HSE06 hybrid DFT predicts that wurtzite Zn0.67Mg0.33O with La on 4.17% of the cation sites and compensating vacancies on 2.08% of the cation sites (stress-free, one quasi-random Zn29Mg16La2O48 cell) (remark: the same calculation in r2SCAN+rVV10 missed its lab check) has a high-frequency dielectric constant perpendicular to the c axis of 3.35 and a high-frequency dielectric constant parallel to the c axis of 3.40. LAK on r2SCAN+rVV10 geometries predicts that HfS2 (P-3m1) with Nb on 2.08% of the Hf sites (3.1×10²⁰ cm⁻³) (bulk layered crystal, periodic array of neutral dopants, at the undoped r2SCAN+rVV10 lattice, site symmetry 2/m, no spin-orbit coupling) (remark: not checked against measurements; another form is close in energy, and other methods may prefer it) has a shift due to doping of the lowest-lying minority-spin state of the split conduction band minimum (CBM) of -0.117 eV, a spectral weight of the lowest minority-spin CBM-derived level of 34 %, a minority-spin CB edge shift (doped − undoped), second-lowest split level of -0.008 eV, a CBM spectral weight in the second lowest of its split levels (minority spin) of 33 %, a change on doping of the energy of the third-lowest level split off the conduction band edge, minority-spin channel of 0.049 eV and a spectral weight of level 3 (third-lowest in energy) of the split conduction band edge, minority spin of 28 %. rev-vdW-DF2 predicts that subsurface interstitial O under the Si-terminated PtSi(011) surface (axes b < a < c, 1.3 O atoms/nm², most stable site up to 2.37 Å deep) (remark: this method missed its lab check on pure metals; metastable, as a structure with a displaced host atom lies lower; reference state: metastable, as a structure with a displaced host atom lies lower) has an energy relative to the O adatom of 1.47 eV. r2SCAN on HSE06 geometries gives an Al-site vacancy next to Zr replacing Al in w-AlN (charge +1, spin 3/2, about Cs symmetry, nucleus: Zr with 5 N at 1.96 to 2.93 Å, part of the defect, 4.45 Å from the atom with the most spin) (remark: the ground state is unsure; the isotropic part is numerically unsure by about 3 MHz; the isotropic part lacks core polarization; in a test radical the isotropic part was over 25% off the all-electron value) an isotropic ⁹¹Zr HFCC of 1.60 MHz. ωB97X-D3(BJ) gives the ReF$_{6}$ + Al(CH$_{3}$)$_{2}$Cl → ReClF$_{5}$ + Al(CH$_{3}$)$_{2}$F ligand-exchange transition state in the gas phase (2S+1 = 2, step 2 of a 2-step path) a r_Al–F (bond formed during the reaction) of 1.72 angstrom and a bond order (Mayer) of the Al–F bond formed on going from reactants to products of 0.82. DD-r2SCAN gives As replacing Si next to Al replacing Si in alpha-quartz SiO$_{2}$ [P3$_{2}$21] (ground-state structure at each charge state q) (remark: not checked against measurements) a lowest eigenvalue of the elastic dipole tensor in charge state 0 (positive for lattice expansion) of -1.1 eV, an intermediate principal elastic dipole component, charge 0 (sign convention: positive = expansive) of 1.1 eV and a P$_{1}$ in the 0 charge state (elastic dipole principal values ordered P$_{1}$ ≥ P$_{2}$ ≥ P$_{3}$, positive for dilatation of the crystal) of 3.0 eV. r2SCAN meta-GGA gives the N-terminated rock-salt TaN(111) / C11b MoSi2(110) junction (bottom-up sequence, lattice matching 7:3 (surface cells), largest strain 2.6%, in-plane rotation of close-packed rows 19° per successive crystal) (remark: an idealized interface; a layer is distorted or partly rebuilt) a net charge per unit area of the bottom TaN from Bader analysis of 3.2 e/nm² and a Bader net charge per unit area, upper MoSi$_{2}$ of -3.2 e/nm². RPBE//r2SCAN+rVV10 gives the etch step *Al + *OH + HI(g) → *Al-I + H2O(g) (HI turning OH into H2O) on amorphous Al$_{2}$O$_{3}$ with an OH coverage of 7.2 nm⁻² (1.11 nm² slab cell) (remark: not checked against measurements; a better way to the gas may need less; one patch of a glass that a learned potential made; other bonds change too; the surface is metastable, as it has a lower form) an energy change on desorption of the gaseous product of 0.07 eV. DFT (PBEsol) predicts that Ag_4 on clean RuO$_{2}$(110) (lowest-energy flat-lying configuration) (remark: the slab's magnetism may be an artefact) has a shortest Ag-Ag internuclear distance in the cluster of 2.58 angstrom, a distance to the nearest surface O atom of 2.17 angstrom, a Bader net charge on the supported cluster (positive = electron-deficient) of 1.04 e, a total Hirshfeld spin moment of the cluster of 0.0 μ_B and an E$_{adh}$ (vs. isolated cluster at its as-adsorbed geometry, positive if bound) of 4.98 eV. harmonic transition-state theory on RPBE//rev-vdW-DF2 gives SiHCl$_{3}$(ad) → SiCl$_{3}$(ad) + H(ad) on RuSi(110) (CsCl prototype, Ru/Si-terminated) with PF$_{3}$ precoverage 3.1 nm⁻² (slab cell with a surface area of 0.97 nm²) (remark: may be too fast, as any rise to the separated fragments isn't counted; the reactant is unbound in this method, so this means little) a log10 of the rate constant of the forward reaction in s⁻¹ at 200 °C of -0.5, a log10 of the rate constant of the forward reaction in s⁻¹ at 300 °C of 1.5 and a log10 of the rate constant of the forward reaction in s⁻¹ at 400 °C of 3.0. r2SCAN on HSE06 geometries gives C on O's site next to Sr on Hf's site in monoclinic HfO2 [P21/c] (charge -1, spin 1/2, on the O site with 3 Hf at a mean 2.08 Å, about C1 symmetry, nucleus: O with 3 Hf at 2.06 to 2.09 Å, 2.75 Å from the atom with the most spin) (remark: in a test radical the isotropic part was over 25% off the all-electron value) an a$_{iso}$(¹⁷O) of -15.8 MHz and an axial component of the ¹⁷O hyperfine tensor, (A∥ − A$_{iso}$)/2 of -5.12 MHz. r2SCAN meta-GGA predicts that an O atom (bonded to 3 In and 1 Zn; 2.97 Å from the defect) at an O vacancy (charge 0; the missing O was bonded to 2 In and 1 Ga; nearest metals In at 1.4 Å, Ga at 1.8 Å, In at 2.9 Å, In at 3.3 Å and Zn at 3.5 Å) in non-crystalline In–Ga–Zn oxide with [In]:[Ga]:[Zn] = 3:1:1 (remark: not checked against measurements; a learned potential made the glass; includes a lasting rearrangement of the glass; with the core hole its sign may differ) has a ΔE$_{B}$(O 1s, initial state) with respect to the pristine-film O average of 0.15 eV and an initial-state O 1s core-level shift (CLS) from the same atom's binding energy in the pristine structure of 0.20 eV. DLPNO-CCSD(T)/CBS//B3LYP-D4 plus ωB97M-V/SMD solvation predicts that the aqueous cleavage of the Si-O bond of Si(OH)2F-OSiH3 (a cluster model of SiO2) by water (helped by H3PO4) (3 further explicit waters, etchant at 1 mol/L, associative path) (remark: this method missed its lab check) has a Gibbs free energy of association of the separated reactants into the reactant complex at 25 °C of 22.9 kJ/mol. r2SCAN meta-GGA gives a Si-site vacancy next to P replacing Si in 3C-SiC (3C polytype, charge -1, Cs symmetry, local vibrational mode: the highest of 3, mainly a stretch of C-P) (remark: may lie within the host's longitudinal optical band) a mode KE fraction on one C (1.70 Å from defect P) of 0.69 and a proportion of the vibrational mode's kinetic energy localised on the phosphorus of the defect of 0.13. r2SCAN+rVV10 predicts that the etch step (*Ge)2GeBr2 + Br(g) → (*Ge)GeBr3 + *Ge• (Br• breaking the Ge-Ge back bond; once the site has reacted with 1 HBr) on Ge(100)-(2×1) passivated with one H per dimer atom (two per dimer) (1.28 nm² slab cell) (remark: not checked against measurements; its electronic state is in doubt; the radical is already chemically bound; without the halogen atom's spin-orbit coupling) has an E$_{ads}$ before reaction (negative = bound) of -1.15 eV. r2SCAN meta-GGA predicts that La diffusion by exchange with a vacancy in AlV$_{2}$C [P6$_{3}$/mmc] (substitutional on the Al site, paired with V_Al) has a m_La, lowest-energy state of 0 μ_B, a relaxation volume in the lowest-energy state of 11.2 Å^3, a minimum La-V distance in the ground state of 2.45 angstrom and a minimum La-Al distance in the ground state of 2.90 angstrom.